With DFT (PBE), we obtain for the (0 0 1) surface plane of CrSb2 (chromium diantimonide) in Pnnm (7.9 Å slab) (remark: doubtful: it includes the strain energy of another functional's geometry) a surface energy of 0.7 J/m².

Calculations on a sheet of MgZnSn6O8 with DFT (PBEsol) (remark: doubtful) yield an electron affinity of 2.8 eV.

With DFT (PBEsol), we obtain for a Cl dopant on an O site (ClO) (next to 2 Ti) in Pb2ZrTiO6 (PZT 50/50) in Pmm2 (1-in-24 replacement) (remark: doubtful) a total magnetization of the cell of 0.111 Bohr magnetons and a max. atomic spin moment m_s of 0.028 Bohr magnetons.

Calculations on the (10-11) surface plane of bismuth-I (14.8 Å slab) with DFT (PBEsol) yield a surface energy of 0.4 J/m². In the lab, Bi (phase not stated) shows a mean surface energy of 0.5 J/m² (513 K).

With PET-OMat-S (machine-learned potential), we obtain for Ir2GaPb in P-6m2 a volume of 19 Å³/atom.

Calculations on the (010) surface of In3NPAs in Cm (8.1 Å film) with r2SCAN meta-GGA yield a surface energy of 0.7 J/m².

With DFT (PBEsol), we obtain for a thin (001)-oriented layer of MgCuAl2 (≈7 Å thick, Al → Zn substitution at the outermost Al sites) a mean nearest-neighbor separation of 2.500 Å, a z_max − z_min of the atomic positions of 5.780 Å and a nearest-neighbour distance from a substitution site to the rest of the slab of 2.427 Å.

With PET-OMat-S (machine-learned potential), we obtain for an isolated sheet of GeBiSbTe4 in R3m (1L) (remark: doubtful: it includes the strain energy of another functional's geometry) a ΔE_f of -0.1 eV per atom.

Calculations on an As dopant on a Se site (AsSe) in WMoS3Se in P3m1 (1-in-4 replacement) with HSEsol (remark: doubtful) yield a total magnetization of the cell of 0.500 Bohr magnetons and a max. atomic spin moment m_s of 0.081 Bohr magnetons.

With DFT (PBEsol), we obtain for Al4GeO8 in C2/m a wavenumber of the lowest-lying optical phonon at the Brillouin zone centre (negative if imaginary) of 168.8 1/cm.

Calculations on an isolated sheet of beta-zirconium nitride chloride (2L) with DFT-LDA yield an electron effective mass m* of 0.59 m_0.

Calculations on the (0 0 1) surface plane of rocksalt magnesium selenide (8.2 Å slab) with DFT (PBE) yield an ionization potential (IP) of 5.5 eV.

Calculations on the (0001) surface plane of RbMo3Te3 in P63/m (9.1 Å slab) with DFT (PBEsol) yield a surface energy of 0.8 J/m².

Calculations on a Bi dopant on a Ge site (BiGe) (site 2 of 2) in SnGeSiN4 in Pm (1-in-4 replacement) with DFT (PBEsol) yield a substitution energy E_sub of 3.1 eV.

Calculations on AgP2SbSe6 in C2 with r²SCAN+rVV10 yield an electron effective mass m* of 0.64 m_0.

With DFT-LDA, we obtain for the (111) surface of L12 Fe3Ni in Pm-3m (6.0 Å film) a net magnetization of 2.0 μ_B/atom.